Computed values

cubic nickel ruthenium silicide NiRu3Si8 (Pm-3m); PBE+rVV10L (remark: doubtful: it includes the strain energy of another functional's geometry); energy of mixing from NiSi2 and RuSi2 in the Fm-3m structure -40.72 meV/atom
Ni3RuSi8 (Pm-3m); PBE; energy of mixing from NiSi2 and RuSi2 in the Fm-3m structure -51.18 meV/atom